DFT results

## orthorhombic Fe-Co compound Fe$_{2}$Co (100) surface (Fmmm, No. 69), slab thickness = 4.2 Å
MEAM (force field) results
surface energy: 2.39 J m⁻²

## ZrTiO4 (P2/c), (001) surface, 10.2 Å film
PBE+U results
surface energy: 1.08 J m⁻²

## zinc-blende CdS (110) surface, slab thickness = 8.2 Å
r2SCAN results
surface energy: 0.45 J m⁻²

## wurtzite GaSb (P63mc), (10-10) surface, 11.4 Å film
revPBE results
remark: doubtful: it includes the strain energy of another functional's geometry
surface energy: 0.32 J m⁻²